Simulation summary

## Sn-substituted rutile TiO₂ (4 Sn_Ti per 8-f.u. cell), one special quasirandom structure, stress-free, Cm, axes referred to ideal rutile with a ≤ b, single-domain state at 0 K, strain held fixed
r2SCAN+rVV10 with PBEsol's Born charges and ε∞ results
remark: this method missed its lab check; the cell is polar, so this may be a frozen ferroelectric's response; undoped rutile TiO2 comes out much too soft
differential permittivity along c averaged over fields from −1 to +1 MV/cm: 42.8
change in c-axis polarization on applying 1 MV/cm along c with the stiffer polarity: 3.69 μC/cm2
stored energy density U for a 1 MV/cm field in the less polarizable sense of the c axis: 1.83 J/cm³
polarization change ΔP from 0 to 1 MV/cm along the softer of the ±c directions: 3.71 μC/cm2
c-axis energy storage density (ESD) at 1 MV/cm for the softer polarity: 1.84 J/cm³

## Ti-site co-substituted SrTiO₃ perovskite (1 Sc + 1 Nb, 8-f.u. cell), stress-free P1 cell, most stable ordering found, pseudocubic frame with a ≤ b ≤ c, single-domain state at 0 K, strain held fixed
r2SCAN+rVV10 with PBEsol's Born charges and ε∞ results
remark: this method missed its lab check; functionals give different space groups; seems to include a switch that may be irreversible; the cell is polar, so this may be a frozen ferroelectric's response; omits the quantum motion that keeps real SrTiO3 non-polar
effective k value along b over ±1 MV/cm: 186
P_ind along b (E = 1 MV/cm, stiffer sense): 10.27 μC/cm2
stored energy density ∫E dP from 0 to 1 MV/cm along b, on the stiffer side of the P–E curve: 4.13 J/cm³
P_ind along b at 1 MV/cm (softer field polarity): 22.47 μC/cm2
stored energy density at 1 MV/cm along the b axis for the softer field polarity: 4.16 J/cm³

## Mg-doped rutile TiO₂ with 1 Mg replacing Ti and 2 interstitial H per 16 formula units, lowest arrangement found, stress-free, space group P-1, the ideal rutile cell's axes a ≤ b, single domain at 0 K and fixed strain
r2SCAN+rVV10 with PBEsol's Born charges and ε∞ results
remark: this method missed its lab check; the rutile cell can't hold a distortion that may lower it; functionals disagree on whether it's polar; undoped rutile TiO2 comes out much too soft
differential permittivity along c averaged over fields from −1 to +1 MV/cm: 210
ΔP_c at 1 MV/cm: 18.49 μC/cm2
energy storage density at 1 MV/cm along c: 8.01 J/cm³

## rutile TiO2 with 1 Mg for Ti and 1 O vacancy in 12 formula units, lowest arrangement found, stress-free, space group Pm, the ideal rutile cell's axes a ≤ b, single domain at 0 K and fixed strain
LDA results
remark: the same calculation in r2SCAN+rVV10 missed its lab check; the cell is polar, so this may be a frozen ferroelectric's response; undoped rutile TiO2 comes out much too soft
differential permittivity along c averaged over fields from −1 to +1 MV/cm: 196
change in c-axis polarization on applying 1 MV/cm along c with the stiffer polarity: 13.31 μC/cm2
stored energy density U for a 1 MV/cm field in the less polarizable sense of the c axis: 5.59 J/cm³
polarization change ΔP from 0 to 1 MV/cm along the softer of the ±c directions: 21.25 μC/cm2
c-axis energy storage density (ESD) at 1 MV/cm for the softer polarity: 9.25 J/cm³

## Ge-substituted rutile TiO₂ (1 Ge_Ti per 8-f.u. cell), single-domain C2/m phase at 0 K, (110) thin film with 0% in-plane biaxial strain, axes as in undistorted rutile, a ≤ b, strain held fixed
LDA results
remark: the same calculation in r2SCAN+rVV10 missed its lab check; for one orientation of the dopants; seems to include a switch that may be irreversible; undoped rutile TiO2 comes out much too soft
out-of-plane dielectric constant between fields of ±1 MV/cm: 197
out-of-plane polarization change ΔP_⊥ under an applied field of 1 MV/cm: 17.35 μC/cm2
energy-storage density W at 1 MV/cm normal to the film: 6.81 J/cm³

## anatase TiO2 with 1 Zn for Ti and 2 F for O in 8 formula units, lowest arrangement found, stress-free, space group P-42m, the ideal anatase cell's axes a ≤ b, single domain at 0 K and fixed strain
LDA results
remark: the same calculation in r2SCAN+rVV10 missed its lab check
effective k value along b over ±1 MV/cm: 47.0
induced polarization ΔP along b at E = 1 MV/cm: 4.07 μC/cm2
ESD at 1 MV/cm along b: 2.01 J/cm³

## anatase-type TiO₂ with Ti-site co-doping by 2 Sc and 1 Mo per 16 formula units, lowest in energy of the arrangements tried, relaxed to σ_ij = 0, P4̄m2 space group, ideal anatase frame with a ≤ b, one domain, fixed-strain response at 0 K
PBEsol results
remark: the same calculation in r2SCAN+rVV10 missed its lab check; the soft mode is very sensitive to the pseudopotentials
effective k value along b over ±1 MV/cm: 73.3
induced polarization ΔP along b at E = 1 MV/cm: 6.40 μC/cm2
ESD at 1 MV/cm along b: 2.67 J/cm³

## Ruddlesden-Popper phase Sr₄Ti₃O₁₀, (001) film at +1% biaxial strain, space group Cmce, the ideal Ruddlesden-Popper cell's axes a ≤ b, single domain at 0 K and fixed strain
LDA results
remark: the same calculation in r2SCAN+rVV10 missed its lab check; functionals disagree on whether it's polar; one mode may be slightly unstable
out-of-plane dielectric constant between fields of ±1 MV/cm: 32.6
out-of-plane polarization change ΔP_⊥ under an applied field of 1 MV/cm: 2.80 μC/cm2
energy-storage density W at 1 MV/cm normal to the film: 1.40 J/cm³

## (Sc, Mo) co-doped rutile TiO₂ with 2 Sc and 1 Mo on Ti sites in 8 formula units, single-domain Imm2 phase, lowest-energy configuration sampled, clamped at its stress-free lattice, 0 K, parent rutile axes ordered a ≤ b
LDA results
remark: the same calculation in r2SCAN+rVV10 missed its lab check; the cell is polar, so this may be a frozen ferroelectric's response; undoped rutile TiO2 comes out much too soft
effective k value along b over ±1 MV/cm: 51.7
P_ind along b (E = 1 MV/cm, stiffer sense): 4.48 μC/cm2
stored energy density ∫E dP from 0 to 1 MV/cm along b, on the stiffer side of the P–E curve: 2.21 J/cm³
P_ind along b at 1 MV/cm (softer field polarity): 4.50 μC/cm2
stored energy density at 1 MV/cm along the b axis for the softer field polarity: 2.22 J/cm³

## rutile-type TiO₂ with 4 substitutional Al on the Ti sublattice and 2 vacancies on the O sublattice per 12-formula-unit cell, one quasi-random cell, stress-free, space group Pm, the ideal rutile cell's axes a ≤ b, single domain at 0 K and fixed strain
r2SCAN+rVV10 with PBEsol's Born charges and ε∞ results
remark: this method missed its lab check; undoped rutile TiO2 comes out much too soft
effective k value along b over ±1 MV/cm: 37.9
P_ind along b (E = 1 MV/cm, stiffer sense): 3.24 μC/cm2
stored energy density ∫E dP from 0 to 1 MV/cm along b, on the stiffer side of the P–E curve: 1.61 J/cm³
P_ind along b at 1 MV/cm (softer field polarity): 3.30 μC/cm2
stored energy density at 1 MV/cm along the b axis for the softer field polarity: 1.64 J/cm³

## rutile TiO₂ with 2 Ti replaced by Al and 1 oxygen vacancy in a supercell of 16 formula units, lowest arrangement found, (001) film at -2% biaxial strain, space group Fmm2, the ideal rutile cell's axes a ≤ b, single domain at 0 K and fixed strain
r2SCAN+rVV10 with PBEsol's Born charges and ε∞ results
remark: this method missed its lab check; the rutile cell can't hold a distortion that may lower it; functionals disagree on whether it's polar; the cell is polar, so this may be a frozen ferroelectric's response; undoped rutile TiO2 comes out much too soft
out-of-plane dielectric constant between fields of ±1 MV/cm: 191
out-of-plane polarization change ΔP_⊥ under an applied field of 1 MV/cm: 16.86 μC/cm2
energy-storage density W at 1 MV/cm normal to the film: 6.79 J/cm³

## anatase-type TiO₂ with Ti-site co-doping by 1 La and 1 Ta per 16 formula units, most stable configuration found, cell and ions fully relaxed, C2 symmetry, ideal anatase axes (a ≤ b), single-domain response at fixed strain, T = 0 K
LDA results
remark: the same calculation in r2SCAN+rVV10 missed its lab check; the cell is polar, so this may be a frozen ferroelectric's response
effective k value along b over ±1 MV/cm: 38.3
induced polarization ΔP along b at E = 1 MV/cm: 3.30 μC/cm2
ESD at 1 MV/cm along b: 1.65 J/cm³